{"formula": "Ti₂MoCu intermetallic", "sg": "No. 123", "xc": "PBEsol", "resistivity times mean free path, ρλ (in the basal plane) [10⁻¹⁶ Ω m²]": 8.104, "resistivity times mean free path, ρλ (along c) [10⁻¹⁶ Ω m²]": 9.516, "Poisson's ratio (Hill average)": 0.363, "longitudinal speed of sound in a polycrystal [km/s]": 5.532, "transverse speed of sound in a polycrystal [km/s]": 2.567, "elastic Debye temperature [K]": 351.3}
{"formula": "NaSrSCl", "sg": "No. 160", "xc": "PBEsol", "lowest optical phonon at the zone centre (negative if imaginary) [cm⁻¹]": 111.5, "mean electronic relative permittivity": 3.553, "mean lattice thermal conductivity at 300 K [W/(m K)]": 2.194, "lattice thermal conductivity across the c axis at 300 K [W/(m K)]": 2.710, "lattice thermal conductivity along the c axis at 300 K [W/(m K)]": 1.161, "mean lattice thermal conductivity at 300 K with a single isotope of each element [W/(m K)]": 2.204}
{"formula": "MgScNO", "sg": "No. 123", "case": "[001] axis strained uniaxially by +1.2%", "xc": "WC", "energy relative to the unstrained cell [meV/atom]": 1.409, "uniaxial stress, positive in tension [GPa]": 3.487}
{"formula": "calcium cadmium bromide CaCdBr₂", "sg": "No. 166", "xc": "r2SCAN", "mean electron effective mass [electron masses]": 0.40}
{"formula": "β-strontium cyanamide", "case": "under 2 GPa pressure", "xc": "HSE06", "computed smallest direct gap [eV]": 5.517}
{"formula": "Ga₄N₃As", "sg": "No. 8", "xc": "AM05", "density of states within about 0.4 eV of the Fermi level [states/eV per atom]": 0.062}
{"formula": "iron palladium rhodium germanide FePdRhGe", "sg": "No. 216", "xc": "PBEsol+SOC", "density of states within about 0.2 eV of the Fermi level [states/eV per atom]": 1.025, "largest spin moment on one atom [μB]": 2.911, "largest orbital moment on one atom, in size [μB]": 0.073}
{"formula": "CaCu₂SiSe₄", "sg": "No. 121", "case": "constrained to the CaCu₂SiS₄ lattice", "xc": "optB88-vdW", "computed band gap [eV]": 1.28}
{"formula": "SrPtZn intermetallic", "sg": "No. 194", "xc": "SevenNet-l3i5 (machine-learned potential)", "formation energy [eV per atom]": -0.69}
{"formula": "Mg₂ScSn intermetallic", "sg": "No. 123", "case": "ε_biax = -1.2% in the (001) plane", "xc": "r2SCAN", "lowest optical phonon at the zone centre (negative if imaginary) [cm⁻¹]": 143.0}
{"formula": "Sc6CuAuIn4", "sg": "I4/mmm", "case": "-3% biaxial strain in the (001) plane", "xc": "MACE-MPA-0 (machine-learned potential)", "energy relative to the unstrained cell [meV/atom]": 7.100, "mean in-plane stress, positive in tension [GPa]": -1.922}
{"formula": "europium gold germanide EuAuGe", "sg": "No. 187", "xc": "HSE06", "spin polarisation near the Fermi level [%]": 6.43, "largest spin moment on one atom [μB]": 6.947}